{"compound": "CaY2Ag2Au", "space_group": "I4mm", "method": "optB86b-vdW", "electronic density of states near the Fermi level (within about 0.4 eV) [states/eV per atom]": 0.698}
{"compound": "Ga3N2As", "space_group": "P3m1", "method": "PBEsol+D3(BJ)", "electronic density of states near the Fermi level (within about 0.4 eV) [states/eV per atom]": 0.103}
{"compound": "Zr8Sn3Ge", "space_group": "P422", "method": "DFT-LDA", "electronic density of states near the Fermi level (within about 0.4 eV) [states/eV per atom]": 0.635}
{"compound": "BaAg2As4", "space_group": "Fddd", "system": "with the lattice vectors of BaAg2P4", "method": "r²SCAN", "electronic density of states near the Fermi level (within about 0.4 eV) [states/eV per atom]": 0.079}